Compound & System & Theory & Remark & Energy of the activated complex relative to the reactant in the gas phase [eV] & Coverage-induced shift of the transition-state energy from its clean-surface value, both relative to the gas phase [eV] \\
\hline
reaction CoCp(CO)2* → CoCp(CO)* + CO* on Si-terminated CoSi2(111) precovered with 6.1 Co per nm² & supercell area of 1.49 nm² & r2SCAN+rVV10//rev-vdW-DF2 & the same calculation in rev-vdW-DF2 missed its lab check on clean surfaces' barriers; may include the slab's own magnetism & -2.91 & -2.24 \\